DFT results

[r²SCAN] Ca4As2ClI (R3m), R3m order with 10% unlike pairs: DOS within ~0.4 eV of EF = 0.509 states/eV per atom, E − E(R3̄m order, 40% unlike pairs) = 301.4 meV atom⁻¹
[r2SCAN-L] Y₂SrS₃ (#164), P3̄m1 configuration, 17% heteroatomic pairs: DOS within ~0.4 eV of EF = 0.345 states/eV per atom
[SCAN+rVV10] CuCoO₄ (#109), constrained to the IrCuO₄ lattice: DOS within ~0.4 eV of EF = 0.525 states/eV per atom, near-EF spin polarization = -72.60 %, highest spin moment of any atom = 0.899 μ_B
[r2SCAN+rVV10] W₃Nb₂S₂Se₈ (#156): DOS within ~0.4 eV of EF = 0.434 states/eV per atom
[GGA-PBEsol] Ba6Zn2HgIn3 (Immm), +2.25% shear strain between [010] and [100]: DOS within ~0.4 eV of EF = 0.722 states/eV per atom, elastic strain energy = 1.226 meV atom⁻¹, shearing stress = 0.497 GPa
[GGA-PBEsol] NiCo₃Zr₄Si₄ (#6): DOS within ~0.4 eV of EF = 0.705 states/eV per atom
[LAK] MoCuO₄ (#125): DOS within ~0.4 eV of EF = 0.475 states/eV per atom, near-EF spin polarization = -93.52 %, highest spin moment of any atom = 0.641 μ_B
[HSE06+D3(BJ)] WVS₃Se (#156), at a pressure of 6 GPa: DOS within ~0.4 eV of EF = 0.091 states/eV per atom, near-EF spin polarization = -14.56 %, highest spin moment of any atom = 1.073 μ_B
[HSE12s] NbZrSe₃Te (#6), -1.5% isotropic strain within the (001) plane: DOS within ~0.4 eV of EF = 0.400 states/eV per atom
[GGA-PBEsol] TiTa₂O₆ (#12), C2/m configuration, 33% heteroatomic pairs: DOS within ~0.4 eV of EF = 0.401 states/eV per atom, near-EF spin polarization = 6.81 %, highest spin moment of any atom = 0.260 μ_B
[HISS] Cr2CdC (Cm), spins up-up-down: DOS within ~0.4 eV of EF = 0.182 states/eV per atom, near-EF spin polarization = 30.76 %
[WC] Zr3Hf5Si8 (Pm), on the lattice of Zr3Ti5Si8: DOS within ~0.4 eV of EF = 0.255 states/eV per atom
[HSEsol] PbSn2HgSe4 (P2/m): DOS within ~0.4 eV of EF = 0.176 states/eV per atom
[r²SCAN] Co₆ZrGe₄Si₂ (#187): DOS within ~0.4 eV of EF = 0.564 states/eV per atom
[r²SCAN] Co₆Hf₄ZnMg₃ (#6): DOS within ~0.4 eV of EF = 0.777 states/eV per atom
[GAM] VBaO₂H (#123), constrained to the SrVO₂H lattice: DOS within ~0.4 eV of EF = 0.508 states/eV per atom, highest spin moment of any atom = 1.644 μ_B